51R-SiC (#160) by DFT-LDA -> theoretical band gap 1.94 eV; vs observed: SiC (4H, P63mc): band gap = 3.25 eV (300 K)
Br1 Hf2 I1 N2 (#25) by B1WC -> theoretical band gap 2.75 eV